Relaxed structures from a DFT study of B on Ge's site next to a vacancy of Ge in Ge (Fd-3m)

They can include metastable forms and reference structures, such as a clean host or a free molecule. Learned potentials proposed many of the starting structures, and made any amorphous part.

A periodic cell (BGe214, charge -3), relaxed in HSE06:
215
Lattice="-16.9712 0.0001 0 -0.0001 16.9732 0 0 0 -16.9735" pbc="T T T"
Ge -16.263 0.705 -16.259
Ge -10.622 0.715 -16.259
Ge -4.945 0.704 -16.26
Ge -7.782 3.541 -16.26
Ge -2.121 3.541 -16.265
Ge -4.945 6.365 -16.265
Ge -7.781 9.195 -16.259
Ge -10.628 12.015 -16.263
Ge -13.444 14.831 -16.263
Ge -7.771 14.836 -16.259
Ge -13.48 3.59 -16.245
Ge -10.627 6.385 -16.246
Ge -13.521 9.281 -16.164
Ge -16.177 11.937 -16.164
Ge -4.897 11.978 -16.244
Ge -2.101 14.831 -16.246
Ge -16.413 6.504 -16.127
Ge -1.982 9.045 -16.127
B -1.012 7.475 -15.156
Ge -12.046 2.147 -14.85
Ge -6.351 2.135 -14.851
Ge -6.339 13.412 -14.85
Ge -0.701 2.129 -14.846
Ge -14.887 5.037 -14.821
Ge -9.202 4.958 -14.85
Ge -3.503 4.983 -14.849
Ge -12.079 7.782 -14.849
Ge -6.357 7.785 -14.846
Ge -9.209 10.601 -14.844
Ge -3.449 10.571 -14.821
Ge -12.061 13.397 -14.829
Ge -0.705 13.38 -14.849
Ge -14.857 16.25 -14.844
Ge -9.196 16.263 -14.848
Ge -3.528 16.256 -14.85
Ge -15.137 10.321 -14.552
Ge -1.983 6.503 -13.585
Ge -13.526 11.932 -13.498
Ge -13.443 0.707 -13.439
Ge -7.773 0.713 -13.436
Ge -2.115 0.704 -13.436
Ge -16.263 3.559 -13.436
Ge -10.621 3.55 -13.43
Ge -4.929 3.557 -13.434
Ge -7.781 6.372 -13.436
Ge -13.521 6.466 -13.35
Ge -10.645 9.193 -13.438
Ge -4.928 9.195 -13.436
Ge -2.021 11.937 -13.35
Ge -7.779 12.015 -13.439
Ge -16.265 14.814 -13.438
Ge -10.623 14.836 -13.445
Ge -4.936 14.837 -13.43
Ge -15.138 8.078 -12.311
Ge -0.409 10.32 -12.311
Ge -12.056 4.98 -12.05
Ge -0.676 5.037 -12.06
Ge -3.449 7.81 -12.06
Ge -3.506 13.402 -12.05
Ge -14.852 2.131 -12.024
Ge -9.196 2.129 -12.029
Ge -3.521 2.132 -12.023
Ge -6.354 4.965 -12.023
Ge -9.209 7.787 -12.03
Ge -12.07 10.608 -12.023
Ge -6.355 10.607 -12.024
Ge -14.85 13.389 -12.023
Ge -9.198 13.432 -12.025
Ge -0.7 16.25 -12.03
Ge -12.026 16.261 -12.025
Ge -6.357 16.263 -12.029
Ge -2.1 3.589 -10.653
Ge -4.897 6.387 -10.653
Ge -16.177 6.466 -10.694
Ge -13.527 9.134 -10.7
Ge -2.02 9.281 -10.694
Ge -16.324 11.931 -10.7
Ge -16.266 0.707 -10.616
Ge -10.61 0.709 -10.613
Ge -4.941 0.71 -10.613
Ge -7.776 3.545 -10.613
Ge -13.439 3.555 -10.611
Ge -10.628 6.369 -10.616
Ge -7.779 9.192 -10.616
Ge -10.624 12.009 -10.623
Ge -4.932 12.02 -10.611
Ge -13.45 14.835 -10.623
Ge -7.777 14.849 -10.613
Ge -2.118 14.831 -10.616
Ge -0.705 7.782 -9.252
Ge -12.029 2.128 -9.201
Ge -6.361 2.125 -9.199
Ge -0.706 2.147 -9.219
Ge -14.878 4.98 -9.228
Ge -9.2 4.961 -9.204
Ge -3.523 4.963 -9.204
Ge -12.062 7.803 -9.235
Ge -6.339 7.781 -9.219
Ge -14.851 10.608 -9.243
Ge -9.198 10.607 -9.199
Ge -3.506 10.581 -9.228
Ge -12.026 13.432 -9.199
Ge -6.358 13.43 -9.201
Ge -0.684 13.397 -9.235
Ge -14.852 16.261 -9.199
Ge -9.194 16.265 -9.198
Ge -3.525 16.259 -9.204
Ge -13.44 0.709 -7.782
Ge -7.777 0.708 -7.783
Ge -2.114 0.715 -7.795
Ge -10.611 3.542 -7.783
Ge -4.941 3.545 -7.79
Ge -16.257 3.55 -7.793
Ge -13.444 6.369 -7.8
Ge -7.771 6.372 -7.795
Ge -2.101 6.385 -7.8
Ge -16.265 9.193 -7.817
Ge -10.624 9.186 -7.796
Ge -4.936 9.201 -7.793
Ge -13.45 12.008 -7.796
Ge -7.777 12.019 -7.782
Ge -2.118 12.015 -7.8
Ge -16.272 14.835 -7.796
Ge -10.611 14.848 -7.783
Ge -4.944 14.848 -7.783
Ge -14.856 2.129 -6.368
Ge -9.196 2.124 -6.368
Ge -3.531 2.124 -6.371
Ge -12.031 4.961 -6.372
Ge -6.362 4.956 -6.371
Ge -0.706 4.958 -6.374
Ge -14.857 7.787 -6.381
Ge -9.196 7.783 -6.368
Ge -3.528 7.781 -6.374
Ge -12.026 10.607 -6.371
Ge -6.357 10.602 -6.368
Ge -0.7 10.601 -6.381
Ge -14.852 13.432 -6.371
Ge -9.194 13.433 -6.366
Ge -3.525 13.427 -6.372
Ge -12.025 16.265 -6.366
Ge -6.362 16.263 -6.368
Ge -0.703 16.263 -6.368
Ge -4.945 0.706 -4.952
Ge -7.78 3.541 -4.952
Ge -2.115 3.541 -4.954
Ge -16.263 6.372 -4.953
Ge -4.945 6.371 -4.954
Ge -13.443 9.192 -4.951
Ge -2.115 9.195 -4.953
Ge -16.266 12.015 -4.951
Ge -16.263 0.713 -4.945
Ge -10.61 0.708 -4.949
Ge -13.44 3.545 -4.948
Ge -10.622 6.373 -4.943
Ge -7.773 9.195 -4.945
Ge -10.61 12.019 -4.949
Ge -4.941 12.018 -4.948
Ge -13.44 14.849 -4.949
Ge -7.777 14.849 -4.949
Ge -2.114 14.836 -4.943
Ge -12.026 2.125 -3.533
Ge -6.365 2.121 -3.536
Ge -0.707 2.135 -3.523
Ge -14.85 4.965 -3.525
Ge -9.199 4.956 -3.534
Ge -3.535 4.951 -3.538
Ge -12.046 7.781 -3.511
Ge -6.351 7.78 -3.523
Ge -0.702 7.785 -3.528
Ge -14.852 10.607 -3.527
Ge -9.196 10.603 -3.529
Ge -3.521 10.608 -3.525
Ge -12.029 13.43 -3.53
Ge -6.361 13.432 -3.533
Ge -0.705 13.412 -3.511
Ge -14.856 16.263 -3.529
Ge -9.196 16.263 -3.533
Ge -3.531 16.26 -3.534
Ge -13.44 0.71 -2.113
Ge -7.78 0.706 -2.117
Ge -2.115 0.704 -2.117
Ge -10.617 3.545 -2.113
Ge -4.949 3.537 -2.12
Ge -16.261 3.557 -2.1
Ge -13.48 6.387 -2.068
Ge -7.782 6.371 -2.117
Ge -2.121 6.365 -2.117
Ge -16.263 9.195 -2.099
Ge -10.621 9.201 -2.108
Ge -4.929 9.196 -2.1
Ge -13.439 12.02 -2.103
Ge -7.776 12.018 -2.113
Ge -2.1 11.978 -2.068
Ge -16.257 14.838 -2.108
Ge -10.611 14.848 -2.116
Ge -4.941 14.841 -2.113
Ge -14.85 2.132 -0.693
Ge -9.199 2.124 -0.702
Ge -3.535 2.12 -0.706
Ge -12.032 4.964 -0.694
Ge -6.366 4.952 -0.706
Ge -0.705 4.984 -0.674
Ge -9.202 7.781 -0.7
Ge -3.503 7.782 -0.674
Ge -12.056 10.581 -0.677
Ge -6.354 10.608 -0.693
Ge -14.878 13.403 -0.677
Ge -9.2 13.427 -0.697
Ge -3.523 13.426 -0.694
Ge -12.031 16.259 -0.697
Ge -6.362 16.26 -0.702
Ge -0.706 16.257 -0.7
Ge -14.887 7.811 -0.621
Ge -0.676 10.571 -0.621

A periodic cell (BGe214, charge -2, net moment 1 μB), relaxed in HSE06:
215
Lattice="-16.9712 0.0001 0 -0.0001 16.9732 0 0 0 -16.9735" pbc="T T T"
Ge -16.264 0.704 -16.257
Ge -10.622 0.719 -16.257
Ge -4.946 0.698 -16.258
Ge -7.788 3.54 -16.258
Ge -2.124 3.537 -16.269
Ge -4.949 6.362 -16.269
Ge -7.782 9.194 -16.257
Ge -10.624 12.018 -16.264
Ge -13.44 14.835 -16.264
Ge -7.767 14.837 -16.257
Ge -13.482 3.593 -16.243
Ge -10.636 6.385 -16.244
Ge -13.519 9.283 -16.19
Ge -16.175 11.939 -16.19
Ge -4.893 11.976 -16.243
Ge -2.101 14.823 -16.244
Ge -16.426 6.5 -16.146
Ge -1.986 9.032 -16.146
B -1.018 7.469 -15.167
Ge -6.353 2.133 -14.852
Ge -3.508 4.978 -14.856
Ge -12.082 7.805 -14.856
Ge -0.681 13.376 -14.856
Ge -0.705 2.128 -14.848
Ge -12.05 2.151 -14.849
Ge -14.913 5.038 -14.833
Ge -9.208 4.962 -14.848
Ge -6.358 7.781 -14.848
Ge -3.449 10.545 -14.834
Ge -9.208 10.604 -14.845
Ge -12.053 13.405 -14.835
Ge -6.335 13.408 -14.849
Ge -14.854 16.251 -14.845
Ge -9.194 16.265 -14.849
Ge -3.525 16.251 -14.849
Ge -15.117 10.342 -14.585
Ge -1.987 6.499 -13.595
Ge -13.519 11.94 -13.507
Ge -13.443 0.708 -13.439
Ge -7.773 0.713 -13.436
Ge -2.115 0.703 -13.437
Ge -16.268 3.555 -13.436
Ge -10.644 3.572 -13.43
Ge -4.931 3.555 -13.436
Ge -7.783 6.371 -13.437
Ge -13.57 6.509 -13.389
Ge -10.642 9.199 -13.436
Ge -4.931 9.19 -13.436
Ge -1.977 11.888 -13.389
Ge -7.778 12.015 -13.439
Ge -16.259 14.817 -13.436
Ge -10.62 14.839 -13.445
Ge -4.914 14.814 -13.43
Ge -15.153 8.092 -12.19
Ge -0.395 10.307 -12.19
Ge -0.692 5.028 -12.068
Ge -3.459 7.794 -12.068
Ge -14.854 2.13 -12.027
Ge -9.206 2.14 -12.031
Ge -3.525 2.129 -12.025
Ge -12.093 5.02 -12.049
Ge -6.357 4.962 -12.025
Ge -9.208 7.789 -12.032
Ge -12.062 10.623 -12.028
Ge -6.356 10.604 -12.027
Ge -14.835 13.396 -12.028
Ge -9.195 13.435 -12.026
Ge -3.467 13.365 -12.049
Ge -12.023 16.264 -12.026
Ge -6.346 16.253 -12.031
Ge -0.698 16.251 -12.032
Ge -2.107 3.584 -10.65
Ge -16.226 6.445 -10.662
Ge -4.902 6.379 -10.65
Ge -13.508 9.179 -10.666
Ge -2.042 9.231 -10.662
Ge -16.279 11.951 -10.665
Ge -16.265 0.707 -10.616
Ge -10.609 0.712 -10.614
Ge -4.942 0.707 -10.614
Ge -7.779 3.544 -10.614
Ge -13.446 3.559 -10.617
Ge -10.632 6.376 -10.62
Ge -7.779 9.192 -10.616
Ge -10.619 12.016 -10.619
Ge -4.927 12.012 -10.617
Ge -13.442 14.84 -10.619
Ge -7.773 14.849 -10.614
Ge -2.11 14.827 -10.62
Ge -12.028 2.134 -9.205
Ge -6.364 2.121 -9.201
Ge -0.708 2.144 -9.221
Ge -14.872 4.979 -9.221
Ge -9.205 4.961 -9.207
Ge -3.529 4.958 -9.202
Ge -12.059 7.799 -9.226
Ge -6.341 7.779 -9.221
Ge -0.719 7.767 -9.207
Ge -14.836 10.622 -9.197
Ge -9.196 10.608 -9.201
Ge -3.507 10.586 -9.221
Ge -12.021 13.438 -9.195
Ge -6.352 13.43 -9.205
Ge -0.688 13.4 -9.226
Ge -14.85 16.263 -9.2
Ge -9.191 16.268 -9.2
Ge -3.526 16.254 -9.207
Ge -13.439 0.714 -7.786
Ge -7.778 0.708 -7.781
Ge -2.115 0.71 -7.798
Ge -16.265 3.55 -7.793
Ge -10.612 3.543 -7.784
Ge -4.947 3.539 -7.789
Ge -13.446 6.372 -7.794
Ge -7.776 6.372 -7.798
Ge -2.119 6.367 -7.775
Ge -16.265 9.193 -7.801
Ge -10.623 9.194 -7.794
Ge -4.936 9.193 -7.793
Ge -13.433 12.025 -7.77
Ge -7.772 12.019 -7.786
Ge -2.114 12.012 -7.794
Ge -16.264 14.836 -7.794
Ge -4.943 14.847 -7.784
Ge -10.606 14.853 -7.782
Ge -14.855 2.131 -6.371
Ge -9.197 2.125 -6.368
Ge -3.534 2.117 -6.373
Ge -0.709 4.949 -6.363
Ge -12.031 4.96 -6.371
Ge -6.369 4.953 -6.373
Ge -14.857 7.786 -6.371
Ge -9.198 7.783 -6.371
Ge -3.538 7.778 -6.363
Ge -12.018 10.609 -6.359
Ge -6.355 10.603 -6.371
Ge -0.701 10.601 -6.371
Ge -14.849 13.441 -6.359
Ge -9.188 13.435 -6.369
Ge -3.526 13.428 -6.371
Ge -12.023 16.271 -6.369
Ge -6.361 16.262 -6.368
Ge -0.704 16.26 -6.371
Ge -4.946 0.703 -4.951
Ge -7.783 3.54 -4.951
Ge -2.121 3.529 -4.95
Ge -4.957 6.366 -4.95
Ge -16.264 0.712 -4.948
Ge -10.61 0.711 -4.949
Ge -13.442 3.545 -4.948
Ge -16.266 6.368 -4.95
Ge -10.623 6.373 -4.943
Ge -13.441 9.194 -4.948
Ge -7.774 9.194 -4.948
Ge -2.119 9.192 -4.95
Ge -16.264 12.018 -4.948
Ge -10.599 12.023 -4.945
Ge -4.941 12.017 -4.948
Ge -7.775 14.848 -4.949
Ge -2.113 14.836 -4.943
Ge -13.436 14.859 -4.945
Ge -12.027 2.127 -3.533
Ge -6.367 2.119 -3.538
Ge -0.709 2.126 -3.521
Ge -3.543 4.944 -3.542
Ge -14.851 4.963 -3.525
Ge -9.201 4.956 -3.534
Ge -12.045 7.781 -3.51
Ge -6.36 7.778 -3.521
Ge -0.705 7.781 -3.53
Ge -14.85 10.608 -3.529
Ge -9.19 10.604 -3.526
Ge -3.524 10.607 -3.525
Ge -12.021 13.437 -3.534
Ge -6.359 13.431 -3.533
Ge -0.706 13.413 -3.51
Ge -14.854 16.269 -3.526
Ge -9.194 16.264 -3.534
Ge -3.531 16.257 -3.534
Ge -13.44 0.716 -2.109
Ge -7.78 0.705 -2.117
Ge -2.116 0.696 -2.113
Ge -10.619 3.546 -2.113
Ge -4.954 3.533 -2.119
Ge -16.263 3.553 -2.104
Ge -13.48 6.386 -2.072
Ge -7.789 6.37 -2.113
Ge -2.128 6.359 -2.127
Ge -16.264 9.194 -2.108
Ge -10.62 9.201 -2.109
Ge -4.933 9.194 -2.104
Ge -13.433 12.025 -2.115
Ge -7.77 12.018 -2.109
Ge -2.101 11.978 -2.072
Ge -16.257 14.839 -2.109
Ge -4.941 14.839 -2.113
Ge -10.607 14.852 -2.114
Ge -14.853 2.135 -0.689
Ge -9.2 2.124 -0.703
Ge -3.538 2.114 -0.706
Ge -6.372 4.949 -0.706
Ge -12.036 4.965 -0.695
Ge -0.715 4.976 -0.686
Ge -9.208 7.783 -0.695
Ge -3.51 7.772 -0.686
Ge -12.051 10.593 -0.688
Ge -6.351 10.605 -0.689
Ge -14.865 13.408 -0.688
Ge -9.195 13.43 -0.697
Ge -3.522 13.422 -0.695
Ge -12.029 16.264 -0.697
Ge -6.362 16.259 -0.703
Ge -0.703 16.251 -0.695
Ge -14.893 7.808 -0.63
Ge -0.679 10.565 -0.63

A periodic cell (BGe214, charge -1), relaxed in HSE06:
215
Lattice="-16.9712 0.0001 0 -0.0001 16.9732 0 0 0 -16.9735" pbc="T T T"
Ge -4.962 0.709 -16.265
Ge -7.77 3.542 -16.275
Ge -2.105 3.52 -16.261
Ge -16.254 6.365 -16.258
Ge -10.606 6.359 -16.264
Ge -4.93 6.356 -16.271
Ge -13.424 9.203 -16.252
Ge -7.757 9.156 -16.288
Ge -2.11 9.205 -16.262
Ge -4.957 12.031 -16.268
Ge -2.12 14.853 -16.259
Ge -16.199 0.68 -16.217
Ge -10.511 0.656 -16.185
Ge -13.415 3.489 -16.221
Ge -16.235 12.037 -16.248
Ge -10.572 12.052 -16.207
Ge -7.851 14.934 -16.194
Ge -13.232 14.833 -16.068
Ge -9.192 4.944 -14.853
Ge -6.351 7.76 -14.855
Ge -9.162 10.562 -14.883
Ge -3.537 10.617 -14.854
Ge -6.398 13.45 -14.884
Ge -3.549 16.261 -14.85
Ge -11.995 2.053 -14.803
Ge -6.388 2.114 -14.85
Ge -0.689 2.099 -14.844
Ge -14.84 4.939 -14.849
Ge -3.524 4.939 -14.85
Ge -12.016 7.775 -14.845
Ge -0.694 7.79 -14.846
Ge -14.818 10.632 -14.833
Ge -0.699 13.444 -14.845
Ge -14.757 16.256 -14.763
Ge -9.44 16.027 -14.606
Ge -11.667 13.492 -14.506
Ge -7.861 0.655 -13.534
Ge -7.838 12.052 -13.472
Ge -2.125 0.696 -13.437
Ge -16.252 3.523 -13.436
Ge -10.609 3.53 -13.436
Ge -4.96 3.526 -13.445
Ge -13.437 6.361 -13.433
Ge -7.781 6.359 -13.439
Ge -2.118 6.369 -13.438
Ge -16.248 9.211 -13.428
Ge -10.609 9.2 -13.436
Ge -4.969 9.211 -13.446
Ge -13.37 12.049 -13.423
Ge -2.122 12.032 -13.436
Ge -16.247 14.85 -13.428
Ge -4.983 14.848 -13.448
Ge -13.304 0.606 -13.262
Ge -9.539 13.491 -12.378
Ge -6.434 16.273 -12.073
Ge -14.832 2.113 -12.006
Ge -9.241 2.053 -12.05
Ge -3.558 2.103 -12.03
Ge -12.023 4.946 -12.021
Ge -6.387 4.924 -12.025
Ge -0.713 4.934 -12.019
Ge -14.863 7.765 -12.018
Ge -9.2 7.775 -12.028
Ge -3.546 7.79 -12.026
Ge -12.051 10.572 -11.993
Ge -6.404 10.636 -12.039
Ge -0.687 10.638 -12.02
Ge -3.551 13.448 -12.035
Ge -14.781 13.491 -12.02
Ge -0.703 16.264 -12.021
B -12.339 16.593 -11.705
Ge -7.978 14.832 -10.812
Ge -10.782 0.606 -10.74
Ge -10.621 12.049 -10.674
Ge -13.308 15.021 -10.736
Ge -16.268 0.715 -10.603
Ge -4.99 0.681 -10.63
Ge -7.824 3.489 -10.629
Ge -2.142 3.522 -10.613
Ge -13.449 3.551 -10.595
Ge -16.284 6.36 -10.604
Ge -10.611 6.361 -10.607
Ge -4.967 6.359 -10.618
Ge -13.454 9.159 -10.59
Ge -7.793 9.203 -10.62
Ge -2.124 9.216 -10.615
Ge -4.981 12.04 -10.628
Ge -16.222 12.062 -10.614
Ge -2.128 14.851 -10.614
Ge -12.024 13.49 -9.263
Ge -6.48 13.462 -9.307
Ge -9.282 16.256 -9.287
Ge -12.039 2.113 -9.212
Ge -6.383 2.109 -9.21
Ge -0.721 2.121 -9.19
Ge -9.195 4.939 -9.204
Ge -3.548 4.949 -9.2
Ge -14.865 4.96 -9.179
Ge -12.026 7.765 -9.181
Ge -6.374 7.785 -9.204
Ge -0.719 7.791 -9.193
Ge -14.849 10.613 -9.195
Ge -9.212 10.632 -9.226
Ge -3.554 10.626 -9.204
Ge -0.703 13.442 -9.201
Ge -14.829 16.278 -9.215
Ge -3.558 16.261 -9.21
Ge -13.441 0.715 -7.775
Ge -7.828 0.68 -7.844
Ge -2.137 0.698 -7.782
Ge -16.273 3.531 -7.771
Ge -10.609 3.523 -7.791
Ge -4.965 3.527 -7.791
Ge -13.441 6.36 -7.76
Ge -7.787 6.364 -7.79
Ge -2.129 6.365 -7.783
Ge -16.267 9.203 -7.776
Ge -10.617 9.21 -7.796
Ge -4.957 9.2 -7.789
Ge -7.797 12.037 -7.809
Ge -2.126 12.031 -7.788
Ge -13.43 12.062 -7.822
Ge -10.617 14.85 -7.796
Ge -5.014 14.845 -7.841
Ge -16.248 14.853 -7.795
Ge -14.854 2.121 -6.351
Ge -9.201 2.099 -6.383
Ge -3.545 2.12 -6.368
Ge -12.025 4.934 -6.359
Ge -6.371 4.948 -6.373
Ge -0.712 4.954 -6.361
Ge -14.851 7.791 -6.353
Ge -9.199 7.79 -6.379
Ge -3.541 7.783 -6.369
Ge -12.024 10.638 -6.386
Ge -6.372 10.624 -6.384
Ge -0.711 10.617 -6.361
Ge -14.843 13.442 -6.37
Ge -9.2 13.444 -6.373
Ge -3.561 13.448 -6.395
Ge -12.023 16.264 -6.37
Ge -6.398 16.262 -6.4
Ge -0.698 16.268 -6.375
Ge -4.964 0.696 -4.967
Ge -7.783 3.52 -4.967
Ge -10.607 6.369 -4.954
Ge -4.953 6.362 -4.957
Ge -7.783 9.205 -4.962
Ge -2.121 9.195 -4.951
Ge -10.608 12.032 -4.95
Ge -4.952 12.03 -4.96
Ge -7.786 14.853 -4.953
Ge -2.116 14.85 -4.957
Ge -16.261 0.698 -4.936
Ge -10.608 0.696 -4.947
Ge -13.431 3.522 -4.931
Ge -2.124 3.531 -4.948
Ge -16.261 6.365 -4.943
Ge -13.429 9.216 -4.948
Ge -16.256 12.031 -4.946
Ge -13.43 14.851 -4.945
Ge -12.014 2.103 -3.515
Ge -6.369 2.113 -3.541
Ge -0.704 2.12 -3.527
Ge -14.844 4.949 -3.524
Ge -9.195 4.939 -3.548
Ge -3.536 4.95 -3.536
Ge -12.018 7.79 -3.526
Ge -6.364 7.786 -3.548
Ge -0.703 7.783 -3.531
Ge -14.84 10.626 -3.518
Ge -9.191 10.617 -3.535
Ge -3.53 10.616 -3.542
Ge -12.009 13.448 -3.521
Ge -6.363 13.442 -3.537
Ge -0.678 13.448 -3.511
Ge -14.834 16.261 -3.514
Ge -9.194 16.261 -3.523
Ge -3.534 16.265 -3.538
Ge -13.414 0.681 -2.082
Ge -7.78 0.709 -2.11
Ge -2.105 0.696 -2.107
Ge -16.253 3.527 -2.107
Ge -10.599 3.527 -2.112
Ge -4.946 3.526 -2.126
Ge -13.426 6.359 -2.104
Ge -7.774 6.356 -2.142
Ge -2.115 6.362 -2.118
Ge -16.255 9.2 -2.115
Ge -10.599 9.211 -2.103
Ge -4.943 9.196 -2.129
Ge -13.416 12.04 -2.091
Ge -7.777 12.031 -2.115
Ge -2.112 12.03 -2.119
Ge -16.203 14.845 -2.058
Ge -10.596 14.848 -2.089
Ge -4.958 14.86 -2.114
Ge -14.834 2.109 -0.688
Ge -9.195 2.115 -0.684
Ge -3.531 2.113 -0.702
Ge -12.02 4.924 -0.684
Ge -0.699 4.948 -0.7
Ge -6.356 4.953 -0.716
Ge -14.84 7.785 -0.698
Ge -9.19 7.76 -0.721
Ge -3.524 7.786 -0.708
Ge -12.005 10.636 -0.667
Ge -6.358 10.605 -0.714
Ge -0.688 10.624 -0.7
Ge -9.16 13.45 -0.674
Ge -3.535 13.442 -0.709
Ge -6.386 16.258 -0.686
Ge -0.673 16.262 -0.674
Ge -14.737 13.462 -0.592
Ge -11.971 16.273 -0.638
